Calculated properties

Compound & System & Theory & Remark & Result \\
\hline
interstitial-type N defect near the boundary of a SiO2 layer on Si3N4 & 1.3 Å into the amorphous Si3N4 from interface 1, bonded to 1 N + 1 Si at charge +1, bonded to 1 N + 2 Si at charge -1 & HISS & one site in one model; the same calculation in HSE06 missed its lab check & (+1/0) charge transition level above the a-Si3N4 VBM 1.03 eV; (0/-1) charge transition level above the a-Si3N4 VBM 3.22 eV \\
the reaction CH3OH* → CH3O* + H* on Ru(10-15) precovered with 1.2 dmbd per nm² & 1.69 nm² cell, dmbd: 2,3-dimethylbutadiene & optB88-vdW//rev-vdW-DF2 & the same calculation in rev-vdW-DF2 missed its lab check on clean surfaces' barriers; the clean surface's cell may differ in width & transition-state energy relative to that on the clean surface, both referenced to the gas phase 0.06 eV \\
amorphous Al2O3 with 7.2 OH/nm² & reaction O-H* + AlMe3 → O-AlMe2* + CH4 (first ligand exchange), 1.11 nm² cell & r²SCAN+rVV10 & one patch of a glass that a learned potential made & zero-point vibrational contribution to the activation energy out of the adsorbed precursor state -0.10 eV; difference in zero-point energy between the transition state and the separated reactants 0.00 eV; ZPE(adsorbed state before reaction) − ZPE(separated reactants) 0.09 eV; ZPE(separated products) − ZPE(separated reactants) 0.07 eV \\
Si2Cl6* → 2 SiCl3* step on the Si-terminated Mo3Si(110) surface at a precoverage of 3.0 CO per nm² & 1.35 nm² cell & harmonic transition-state theory on rev-vdW-DF2 & this method missed its lab check on clean surfaces' barriers; DFT didn't follow the whole path; may be too fast, as any rise to the separated fragments isn't counted & log10(kf/s⁻¹) at 200 °C 6.9; log10(kf/s⁻¹) at 300 °C 7.9; log10(kf/s⁻¹) at 400 °C 8.5 \\
reaction CoCp(CO)2* → Co(CO)2* + (Cp)* on Si-terminated CoSi2(111) precovered with 5.4 CH3 per nm² & 1.49 nm² cell & harmonic transition-state theory on RPBE//rev-vdW-DF2 & the surface itself rearranges; may be too fast, as any rise to the separated fragments isn't counted; DFT didn't follow the whole path; the reactant is unbound in this method, so this means little & log10(kf/s⁻¹) at 200 °C 12.6; log10(kf/s⁻¹) at 300 °C 12.9; log10(kf/s⁻¹) at 400 °C 13.1 \\
NaCl-type Zn0.67Mg0.33O with Al on 8.33% of cation sites, compensated by 4.17% cation-site vacancies & stress-free, one quasi-random Zn26Mg16Al4O48 cell & HSE06 on r²SCAN+rVV10 geometries & not checked against measurements & VBO vs. wurtzite phase, anion-site alignment -0.20 eV; conduction band edge position relative to the wurtzite conduction band edge, aligned at the anions 0.68 eV \\
V_Si(H)_4 complex in the near-interface region of Si3N4 on Si(001) & 1.2 Å into the Si from interface 1 & HSE06 hybrid DFT & one site in one model; the defect moves or rebonds away from this site; includes a wider rearrangement of the stack; not checked against measurements & binding energy of 4 H relative to free atoms (positive = bound), in charge state +1 before and after 12.41 eV \\
Zn-doped Σ9 (114)[1-10] symmetric tilt grain boundary in fcc Rh & substituting for Rh, 3.26 solute atoms per nm² & PBEsol + Landauer transport & the same calculation in r2SCAN missed its lab check on pure metals' clean boundaries; may not be converged & RA_doped − RA_clean 0.181 fΩ m²; specific resistance (resistance × area) 0.600 fΩ m²; mean electron reflection probability 58.6 %; Landauer G/A 0.9760 ×10¹⁵ S/m² \\
the aqueous cleavage of the Si-N bond of SiF2-NH in the ring SiF2NH(SiH2NH) (a cluster model of silicon nitride) by acid hydrolysis with H3O⁺ & 3 further explicit waters, etchant at 1 mol/L, direct path with no adduct & PBE0-D3(BJ)/SMD//B3LYP-D4 & this method missed its lab check; no saddle was found, so a constrained structure stands in for it & ΔG‡ relative to separated reactants (Si-O forming, Si-N breaking, H transfer, 25 °C) 40.3 kJ mol⁻¹ \\
oxygen vacancy in amorphous In2O3 & 180-atom sample no. 2 & HSE06 hybrid DFT & a learned potential made the glass; not checked against measurements; the RPA puts such levels lower in energy & +2/0 transition level depth below the conduction band edge, from the global-minimum site of each charge state -0.78 eV \\
aqueous F⁻-induced Si–Si bond cleavage of SiH2–SiH2 within the SiH2(SiH2)5 ring, a cluster model for a-Si & 3 further explicit waters, etchant at 1 mol/L, associative path & LC-ωPBE-D3(BJ)/SMD//B3LYP-D4 & this method missed its lab check & free energy of the pre-reaction complex with respect to the isolated reactants at 25 °C 31.1 kJ mol⁻¹; activation free energy from the separated reactants to the first transition state (Si–F bond formation) at 25 °C 65.1 kJ mol⁻¹; Gibbs energy change from the separated reactants to the first intermediate (adduct) at 25 °C 62.8 kJ mol⁻¹; Gibbs free energy of the second intermediate (bond cleaved, new group on the central atom) relative to the separated reactants at 25 °C 112.5 kJ mol⁻¹; G_rel of intermediate 3 (bond cleaved, new substituent on the central atom, 25 °C, zero at isolated reactants) 108.4 kJ mol⁻¹; Gibbs free energy change at 25 °C from the separated reactants to transition state 4 (H-transfer step) 113.9 kJ mol⁻¹ \\
bond scission of adsorbed CHCCCHCHO that gives CHCCCHCO* and H* on iridium (100) & - & harmonic transition-state theory on r²SCAN+rVV10//rev-vdW-DF2 & the same calculation in rev-vdW-DF2 missed its lab check on barriers & log10(kf/s⁻¹) at 200 °C 7.1; log10(kf/s⁻¹) at 300 °C 8.3; log10(kf/s⁻¹) at 400 °C 9.1; base-10 logarithm of the per-site reverse rate constant in s⁻¹ at 300 °C and unit coverages 3.3 \\